{"compound": "rubidium cobalt manganese bromide (Rb2CoMnBr6)", "space_group": "P-1", "method": "HSE06", "theoretical least direct gap [eV]": 3.47}
{"compound": "Hf-Ir-Pd-Ga compound HfIrPdGa", "space_group": "F-43m", "method": "r2SCAN", "states at the Fermi level [per eV per atom]": 0.50}